First-principles data

crystal; symmetry; theory; result
Mg₂In₆Bi; C2/m; r²SCAN; "mean Mg Bader volume 9.2 Å^3; mean In Bader volume 29.1 Å^3; mean Bi Bader volume 37.5 Å^3"
CsCuZrSeS2; Cmcm; r2SCAN+rVV10; "mean Cs Bader volume 35.4 Å^3; mean Cu Bader volume 13.1 Å^3; mean Zr Bader volume 12.8 Å^3; mean Se Bader volume 28.2 Å^3; mean S Bader volume 29.9 Å^3"
Na3In3USe8; R-3m; r2SCAN+rVV10; "mean Na Bader volume 9.7 Å^3; mean In Bader volume 16.7 Å^3; mean U Bader volume 20.4 Å^3; mean Se Bader volume 35.3 Å^3"
HfTi₂Ir₂In₃; Amm2; r²SCAN; "mean Hf Bader volume 13.7 Å^3; mean Ti Bader volume 10.6 Å^3; mean Ir Bader volume 23.5 Å^3; mean In Bader volume 21.7 Å^3"